* Co4 Mo1 Ta1 (#216), neutral Co-on-Mo antisite defect (Co_{Mo}), supercell of 24 atoms: DFT-PBEsol mean outward NN displacement Δr around the defect -0.027 angstrom, largest host-atom relaxation distance 0.112 angstrom
* ordered AlAs0.5Sb0.5 (#160), neutral Al-on-Sb antisite defect (Al_{Sb}), supercell of 28 atoms: DFT-PBE mean outward NN displacement Δr around the defect -0.095 angstrom, largest host-atom relaxation distance 0.175 angstrom